Calculated properties

r2SCAN+D3(BJ) run on hexagonal Ti3C2As (P63/mmc), biaxially strained by -1% in the (10-10) plane finished: DOS within ~0.4 eV of EF = 0.398 states/eV per atom, E_strain = 2.196 meV atom⁻¹, half-trace of the in-plane stress tensor (compression negative) = -3.209 GPa